Within rev-vdW-DF2, the CHCCHCHCC/Ru(10-11) adsorption system is found to have a q_ads (Bader) of -1.36 e, a ΔΦ (after minus before adsorption) at one adsorbate per 0.93 nm² of -0.54 eV and a highest harmonic wavenumber of the adsorbate of 3025 cm-1.

Within rev-vdW-DF2, Mo(cyclo[C(CHCH3)CHCHCHCHCH])(PhEt) adsorbed on Mo(110) (PhEt: ethylbenzene) is found to have a q_ads (Bader) of -2.44 e, a ΔΦ (after minus before adsorption) at one adsorbate per 1.75 nm² of -1.13 eV and a highest harmonic wavenumber of the adsorbate of 3077 cm-1.

Within r²SCAN+rVV10, MeNH2 adsorbed on α-cristobalite SiO2(101) with 2.4 OSiMe3 and 2.4 OH per nm² (coverage 0.61 per nm², intact) (remark: distant slab atoms move, so it may depend on the cell's size; one of several forms of this termination) is found to have an adsorbate net charge from Bader analysis of 0.07 e and an adsorbate-induced shift of the vacuum level of -0.22 eV.

Within rev-vdW-DF2, cyclo[CCCH2CH2CCCH2CH] adsorbed on Ir(111) is found to have a q_ads (Bader) of -0.56 e, a ΔΦ (after minus before adsorption) at one adsorbate per 1.03 nm² of -1.23 eV and a highest harmonic wavenumber of the adsorbate of 2996 cm-1.